DFT results

HSE run on monoclinic La2YScO6 (010) in P2_1/c, No. 14, 8.9 Å film finished: calculated energy gap = 4.52 eV
r2SCAN+SOC run on tetragonal NbCuAl (110) in I4mm, No. 107, 16.2 Å film finished: calculated energy gap = 0.00 eV
HSE run on orthorhombic Hf2TaIr5 in Pbam, No. 55 finished: calculated energy gap = 0.00 eV
r²SCAN run on tetragonal CaPdBN (100) in P4/nmm, No. 129, 5.6 Å film finished: calculated energy gap = 0.00 eV
HSE run on monoclinic WTi3Mo2C6 (110) in C2/m, No. 12, 8.6 Å film finished: calculated energy gap = 0.00 eV
HISS run on trigonal ordered Cd0.5Hg0.5S0.25Se0.75 (11-20) in P3m1, No. 156, 10.7 Å film finished: calculated energy gap = 2.03 eV
HSE run on tetragonal K2CuO2 (110) in I4/mmm, No. 139, 10.9 Å film finished: calculated energy gap = 1.77 eV
GGA-PBEsol run on hexagonal Bi3Se3O (0001) in P6_3/m, No. 176, 6.0 Å film finished: calculated energy gap = 0.00 eV
HSE run on Pt2PdTe6, (11-20) film, about 10 Å thick ({10-10} on the underlying hexagonal axes) finished: calculated energy gap = 0.00 eV
r2SCAN+D4 run on rhombohedral KBiSeTe (11-20) in R3m, No. 160, 10.9 Å film finished: calculated energy gap = 1.37 eV
DFT-LDA run on triclinic ordered MgZr0.75Ti0.25O3 in P-1, No. 2 finished: calculated energy gap = 2.77 eV
HISS run on monoclinic CuMnBiSe3 (010) in P2_1/m, No. 11, 3.9 Å film (remark: not the ground state) finished: calculated energy gap = 1.90 eV